Simulation summary

Within r2SCAN+U, BaYNiO4 (I4mm) is found to have a volume of 13.2 Å³/atom.
Within r2SCAN+rVV10, BiSr6As2I3 (C2/m) is found to have a quadrupole coupling size (As) of 28.3 MHz and a highest NQR line (As) of 14.2 MHz.